Task: estimate the rev-vdW-DF2 result for the band of the symmetric Ge-O stretch of OH bonded to Ge (one mode per cell) at the reacting site before the step Ge-O-H* + Hf(NMe2)4 → Ge-O-Hf(NMe2)3* + HNMe2 (earlier: GeCl4 binds at O-H and loses Cl as HCl, then H2O replaces the grafted group's Cl with OH, releasing HCl (three times)) on hydroxylated α-cristobalite SiO₂(101) (single silanols, 4.9 OH/nm²) (simulation cell of 1.6 nm²).
Answer: average length of the bonds undergoing the stretching vibration 1.781 Å